At the HISS level, a Ga vacancy with added 2 H near the interface of Al2O3 on GaN(0001) (0.8 Å into the GaN from interface 1, the Ga face, (0001), of GaN against Al2O3) (remark: one site in one model; a broken-symmetry spin state; not checked against measurements) shows a binding energy against dissociation into 2 free H atoms (positive = bound), with charge 0 conserved of 9.65 eV.